Calculated properties

At the HSE06 level, low-density a-InGaZnO$_4$ (5.24 g/cm³) with interstitial O (site with a peroxide local minimum at q = 0, O–cation distances 2.18 Å (In) and 2.21 Å (In) at one end, 1.96 Å (Ga) and 2.22 Å (In) at the other) (remark: a learned potential made the glass; not checked against measurements, and a related check on crystals missed; a single hole may be bound too weakly; one site in one model; a lower form of another sort isn't counted) shows a (0/1-) level's depth below the conduction band minimum of 0.84 eV, a (1-/2-) level's depth below the conduction band minimum of 1.84 eV, a (0/1-) level relative to the valence band maximum of 1.71 eV and a (1-/2-) level relative to the valence band maximum of 0.71 eV.
According to r2SCAN, an In atom (bonded to 6 O; 3.71 Å from the defect) at an O vacancy holding one H (charge +1; as H on metal; the missing O was bonded to 4 In; nearest metals In at 2.0 Å, In at 2.1 Å, In at 2.2 Å, In at 2.8 Å and In at 3.7 Å) in a-In–Ga–Zn–O with cation ratio In:Ga:Zn = 4:1:1 (remark: not checked against measurements; a learned potential made the glass; without the cell's charged background, about 0.2 eV higher per unit of positive charge; with the core hole its sign may differ) has an initial-state chemical shift of the In 1s binding energy from its mean in the defect-free film of -0.36 eV and an initial-state ΔBE(In 1s) vs. the same atom without the defect of 0.27 eV.
At the r2SCAN+rVV10//rev-vdW-DF2 level, surface-bound MoOCl$_2$ on silicon-terminated Mo$_3$Si(110) (remark: the same calculation in rev-vdW-DF2 missed its lab check; some starts fell apart, so it may be short-lived) shows a surface binding energy of the adsorbate, E$_b$ (negative if bound) of -3.78 eV and an energy of formation from Mo(s), HCl(g), H$_2$O(g) and H$_2$(g) of -2.81 eV.
At the PBEsol on rescaled r2SCAN geometries level, O at a vacancy trap site in cubic gold (space group Fm$\bar{3}$m, #225) (vacancies in thermal equilibrium, H$_2$O and H$_2$ partial pressures of 1 bar each, neglecting compound formation) (remark: not checked against measurements) shows a log10 of the equilibrium concentration of dissolved O in atoms per host atom at 100 °C of -52.2, a log10 of the equilibrium concentration of dissolved O in atoms per host atom at 400 °C of -29.2 and a log10 of the equilibrium concentration of dissolved O in atoms per host atom at 800 °C of -18.4.
At the r2SCAN+rVV10//rev-vdW-DF2 level, Co(tmeda)Cl adsorbed on Co/Si-terminated CoSi(100) precovered with 16.6 Si per nm² (1.56 nm² cell, tmeda: tetramethylethylenediamine) (remark: the same calculation in rev-vdW-DF2 missed its lab check on clean surfaces; an adsorbed state may be short-lived; the slab's lower magnetic state isn't used; it binds differently on the clean surface) shows a weakening of adsorption relative to the clean surface (positive if weaker) of 0.12 eV.
At the LAK on r2SCAN geometries level, a Ga atom (neighbours O at 1.90, 1.92, 1.93 and 2.06 Å; nearest metal Ga at 2.79 Å; 1.58 Å from the defect) at an O vacancy (charge +1; the missing O was bonded to 1 In and 2 Ga; nearest metals Ga at 1.6 Å, Ga at 1.7 Å, In at 2.6 Å, Ga at 3.3 Å and In at 3.7 Å) in amorphous InGaO_x (In/Ga = 1/5) (remark: not checked against measurements; a learned potential made the glass; the isotropic part lacks core polarization; this form is never the stable one in HSE06) shows a ⁶⁹Ga isotropic hyperfine coupling constant of 708 MHz, a smallest-magnitude principal value of the ⁶⁹Ga hyperfine tensor of 679 MHz, a principal ⁶⁹Ga hyperfine coupling constant of intermediate magnitude of 679 MHz and a ⁶⁹Ga hyperfine principal value (largest in magnitude) of 765 MHz.
According to optB88-vdW//rev-vdW-DF2, the reaction SiH2N(C(CH3)(NCH(CH3)2))(CH(CH3)2)* → SiHN(C(CH3)(NCH(CH3)2))(CH(CH3)2)* + H* on Ni/Si-terminated NiSi(010) (axes b < a < c) (remark: the same calculation in rev-vdW-DF2 missed its lab check) has an E$_a$ from the adsorbed reactant of 0.42 eV.
According to DD-r2SCAN, C in an interstitial position in germanium-I (overall spin moment 1 μB when the defect charge is +1, 0 μB when it is 0) (remark: the spin is unsure) has an offset ΔQ of the potential energy curve minima for charge states +1 and 0 of 2.38 amu^½ Å and a largest shift in atomic position between the relaxed +1 and 0 charge states of 0.37 Å.
At the ωB97M-V//ωB97X-D3(BJ) level, the gas-phase dissociative ionization e⁻ + nBu → C2H5 + C2H4⁺ + 2 e⁻ (parent molecule: butyl radical) (remark: not checked against measurements) shows a thermochemical threshold at 0 K of 11.17 eV.
At the rev-vdW-DF2 level, the reaction OSiO* → SiO* + O* on Ru(10-15) (remark: not checked against measurements) shows a reaction energy for separately adsorbed reactants and products of -0.31 eV.
At the rev-vdW-DF2 level, the band of the wag of GeH2 bonded to two Si (mixed with the twist of GeH2 bonded to two Si; 2 modes per cell) at the reacting site before the step H* + H* → H2(g) (with one atom from each of two neighbouring top atoms that aren't dimerised (GeH-H and GeH-H); each site atom also has an outer H) on H-covered Si(001)-2×1 (2.4 nm² cell) (remark: not checked against measurements) shows an IR band intensity per simulation cell (electric field along the surface normal) of 0.0 km/mol.
According to r2SCAN, heavily B-doped 4H-SiC (P6_3mc) with 2.78% substitution on the Si sublattice (1.3×10²¹ cm⁻³) (neutral dopants periodically arranged on hexagonal sites (4 C neighbors, symmetry 3m), undoped lattice constants from r2SCAN, SOC omitted) (remark: not checked against measurements; another form is close in energy, and other methods may prefer it) has a doping-induced valence band edge shift (aligned at the host cores) of 0.157 eV, a spectral weight retained by the valence band edge of 93 %, a B contribution to the valence band maximum of 1.7 %, a ΔE$_{CBM}$ (doped minus undoped, host cores aligned) of 0.111 eV, a CBM spectral weight of 99 % and a B-projected weight of the conduction-band edge of 0.2 %.
According to LC-ωPBE-D3(BJ)/SMD//B3LYP-D4, aqueous-phase Si–O bond scission by HF + H$_3$O⁺ in the SiO$_2$ model cluster Si(OSiH$_3$)$_3$-OH (microsolvated by 3 additional H2O, c(preassociated etchant) = 1 mol/L, associative path) (remark: this method missed its lab check; in ωB97M-V/SMD it lies below a neighboring minimum, so is no barrier from that side) has a relative free energy of the second transition structure (H transfer) at 25 °C, with the sum of the isolated reactants set to zero of 45.0 kJ mol⁻¹.
According to r2SCAN, a vacancy on the Si sublattice in zircon-type hafnium(IV) silicate (most favourable atomic arrangement for each defect charge) (remark: the supercell may bias an open shell's anisotropy; not checked against measurements) has a lowest eigenvalue of the elastic dipole tensor in charge state -1, with the Fermi level at the VBM (positive for lattice expansion) of -4.0 eV, an elastic dipole P$_{mid}$ (intermediate eigenvalue, positive for outward expansion of the crystal), charge -1, E$_F$ = VBM of 6.5 eV and a largest elastic dipole eigenvalue at charge -1, Fermi energy at the valence-band maximum (positive if the lattice expands) of 11.9 eV.
At the rev-vdW-DF2 level, BNB adsorbed on Mo(321) shows a shortest interfacial B–Mo bond, adsorbate B to surface Mo of 2.19 Å, a shortest interfacial N–Mo bond, adsorbate N to surface Mo of 2.17 Å and a maximum B–N bond distance in the adsorbate of 1.50 Å.
At the BEEF-vdW on rev-vdW-DF2 geometries level, an ordered monolayer of the aminosilane C6H17NSi (O-H* + R-SiMe2(NMe2) → O-SiMe2R* + HNMe2, R = ethyl) on α-cristobalite SiO$_2$(101) surface with 4.9 single silanol groups per nm² (surface density 2.45 molecules per nm², 2 in each cell) (remark: this kind of calculation missed its lab check; such changes were mostly too negative) shows a WF shift vs. uncoated substrate (flat-band vacuum-level step) of -0.81 eV.